Calculated properties

| compound | space group | functional | result |
|---|---|---|---|
| Y3BiS6 | P21/m | DFT-r2SCAN | hole effective mass at 9° from the c axis 1.1 m_0; m*h,b 1.7 m_0; hole effective mass at 9° from the normal to the bc plane 3.5 m_0 |
| Na3PmEr2S6 | C2/m | DFT-r2SCAN | m*h,b 0.88 m_0; mh* along a 0.89 m_0; effective mass of holes along c* 2.1 m_0 |
| neptunocene (C₁₆H₁₆Np) | - | r²SCAN+rVV10 | m*h,b 3.3 m_0; hole effective mass at 13° from the c axis 4.0 m_0; hole effective mass at 13° from the normal to the bc plane 9.9 m_0 |
| Cu2ZnSiSeS3 | Cm | DFT-r2SCAN | m*h,b 0.68 m_0; hole effective mass at 7° from the c* axis 0.95 m_0; hole effective mass mh* at 7° from [100] 1.7 m_0 |
| Fe3 Se4 V1 | P4̄ | DFT-r2SCAN | m* of holes parallel to the (001) plane 2.9 m_0 |
| N2 P1 Rb1 | C2/c | DFT-r2SCAN | hole mass parallel to the c-axis 0.80 m_0; hole effective mass perpendicular to the bc plane 5.5 m_0 |
| SrTe2O5 | P21/c | DFT-r2SCAN | hole effective mass at 2° from the c axis 4.0 m_0; m*h,b 6.7 m_0; hole effective mass at 2° from the normal to the bc plane 7.9 m_0 |
| Ca4 S3 Se1 | P2/c | DFT-r2SCAN | hole effective mass at 7° from the c axis 0.81 m_0; hole effective mass at 7° from the normal to the bc plane 0.91 m_0; m*h,b 0.92 m_0 |
| Ti2VO2(PO4)2 | P21/c | r²SCAN+U | hole effective mass mh* at 11° from [100] 30 m_0; m*h,b 31 m_0 |
| Ac2 Nd1 Te6 Tl3 | C2/m | r²SCAN+rVV10 | hole effective mass at 5° from the c* axis 0.25 m_0; hole mass transverse to that direction 0.29 m_0 |
| C₁₀H₂₂N₂O | C2/c | r²SCAN+rVV10 | m*h,b 3.4 m_0; hole mass parallel to the c-axis 8.9 m_0 |
| Bi1 Ga1 Pd2 Zr2 | I4̄2d | DFT-r2SCAN | m* of holes parallel to the (001) plane 0.93 m_0; hole mass parallel to the c-axis 0.98 m_0 |
| Fr1 Se2 Y1 | R3̄m | r²SCAN+rVV10 | m* of holes parallel to the (001) plane 0.60 m_0; hole mass parallel to the c-axis 4.3 m_0 |
| Au3F8 | P21/c | r²SCAN+rVV10 | hole effective mass at 11° from the c axis 15 m_0; m*h,b 18 m_0; hole effective mass at 11° from the normal to the bc plane 44 m_0 |
| La1 P1 S1 | Pnma | DFT-r2SCAN | mh* along a 1.3 m_0; m*h,b 3.3 m_0; hole mass parallel to the c-axis 12 m_0 |
| As1 La1 O3 | P2₁/c | DFT-r2SCAN | hole effective mass mh* at 11° from [100] 0.91 m_0; m*h,b 14 m_0; hole effective mass at 11° from the c* axis 15 m_0 |